{"formula": "a free-standing (111) film of 8 cation layers cut from polar orthorhombic (Pca21) HfO2", "case": "polar axis c, with 1 × (OH⁻ added on the positive face and H⁺ added on the negative face) per 45 Å² cell", "xc": "r2SCAN+rVV10", "remark": "not checked against measurements", "polar displacement in the film's middle as a share of the bulk's (along the bulk's direction) [%]": 103, "polar displacement of the cations relative to the anions in the film's middle (in-plane magnitude) [Å]": 0.234, "polar displacement of the cations relative to the anions in the film's middle (toward the positive face) [Å]": 0.180}
{"formula": "freestanding (110)-oriented ZrO2 thin film 8 cation layers thick, cut from the ferroelectric orthorhombic Pca2_1 phase", "case": "c as the polar axis, uptake of 1 HCl per surface in a 37 Å² cell", "xc": "r2SCAN+rVV10", "remark": "not checked against measurements", "polar displacement in the film's middle as a share of the bulk's (along the bulk's direction) [%]": 91, "polar displacement of the cations relative to the anions in the film's middle (in-plane magnitude) [Å]": 0.263, "polar displacement of the cations relative to the anions in the film's middle (out-of-plane magnitude) [Å]": 0.000}
{"formula": "freestanding (101)-oriented Hf0.5Zr0.5O2 thin film 8 cation layers thick, cut from the ferroelectric orthorhombic Pca2_1 phase", "case": "c-axis polarization, Hf and Zr occupying alternate planes, 1×2 lateral cell, adsorbed OH⁻ on the positive face and H⁺ on the negative face, each at a coverage of 1 per 74 Å²", "xc": "r2SCAN+rVV10", "remark": "not checked against measurements", "polar displacement in the film's middle as a share of the bulk's (along the bulk's direction) [%]": 85, "polar displacement of the cations relative to the anions in the film's middle (in-plane magnitude) [Å]": 0.199, "polar displacement of the cations relative to the anions in the film's middle (toward the positive face) [Å]": 0.147}